Calculated properties

r2SCAN run on Au2CaGa (R-3m) finished: Drude plasma frequency = 6.83 eV, root mean square (RMS) electron velocity on the Fermi surface = 10.1 ×10⁵ m/s, product of resistivity and mean free path = 11.1 ×10⁻¹⁶ Ω m², minimum plasma frequency = 4.51 eV, ωp,max = 7.73 eV, best-axis ρλ = 9.08 ×10⁻¹⁶ Ω m²
r2SCAN run on Ag2Cu3Pd6 (R-3m) finished: mean Pd Bader volume = 15.6 Å3, mean Cu Bader volume = 11.7 Å3, mean Ag Bader volume = 15.2 Å3
r2SCAN run on BiNbZr (I4/mmm) finished: formation energy = -0.3 eV/atom
r2SCAN run on BaRhZn2 (R3m) finished: width of the energy range where the principal components of Re ε differ in sign = 0.00 eV, absorptive part ε2 of the interband dielectric function averaged from 800 to 2500 nm = 33
r2SCAN run on CuRu2Zn9 (P4/mmm) finished: mean Ru Bader volume = 17.3 Å3, mean Cu Bader volume = 13.2 Å3, mean Zn Bader volume = 12.5 Å3
r2SCAN+rVV10 run on Br4C4S (Pc) finished: electron effective mass m* = 1.10 m0
r2SCAN run on La3MgZn (Cmcm) finished: logarithmic derivative of the magnetic moment with respect to volume = 1.64, bulk modulus B = 33.5 GPa
r2SCAN run on TiAl2 (I41/amd) finished: real part of the dielectric constant at a wavelength of 633 nm = 0.56, absorptive part ε2 of the complex permittivity for 633 nm light = 22
r2SCAN run on Ge5Mn6SbZr (P-6m2), 121Sb Mössbauer parameters finished: chemical isomer shift of antimony with respect to InSb = 1.09 mm/s, quadrupole coupling eQV_zz at the Sb site = 10.44 mm/s, Vzz at the Sb nucleus = -23.8 ×10²¹ V/m², quadrupole asymmetry parameter for antimony = 0.00
r2SCAN run on O20Sn7Ti3 (Cmmm) finished: mean Ti Bader volume = 6.9 Å3, mean Sn Bader volume = 9.8 Å3, mean O Bader volume = 12.9 Å3
r2SCAN run on Ni2PtZn (P4/mmm) finished: formation energy = -0.3 eV/atom
r2SCAN run on ScMgZnAl (Pmmm) finished: intensity reflection coefficient at 450 nm = 54 %, intensity reflection coefficient at 550 nm = 57 %, intensity reflection coefficient at 633 nm = 57 %, intensity reflection coefficient at 650 nm = 57 %
r2SCAN run on Cs4O17Pu3Si4 (C2/m) finished: total spin magnetic moment with spin-orbit coupling = 9.54 μB per formula unit
r2SCAN run on Se5Y2Zr (Pnma) finished: average volume per atom = 23 Å³ per atom
r2SCAN run on Ca8Pd5Pt (I-4) finished: Drude plasma frequency = 3.11 eV, root mean square (RMS) electron velocity on the Fermi surface = 5.47 ×10⁵ m/s, product of resistivity and mean free path = 28.6 ×10⁻¹⁶ Ω m²
r2SCAN run on B6CeMn2 (Immm) finished: n(Ce 5d) per atom summed over filled states = 2.2, cerium 5d band centre (filled states only, Fermi level at zero) = -4.00 eV, n(Ce 4f) per atom summed over filled states = 1.1, cerium 4f band centre (filled states only, Fermi level at zero) = -0.85 eV, n(Mn 3d) per atom summed over filled states = 5.7, manganese 3d band centre (filled states only, Fermi level at zero) = -2.72 eV